[GGA-PBEsol] Ta on Cu sites at the (211) twin boundary in θ-CuAl2, A = 0.74 nm² per solute (remark: not checked against measurements; a lower, rearranged form isn't counted): segregation energy from a substitutional site in bulk CuAl2 (negative if bound) (most stable site) = -0.75 eV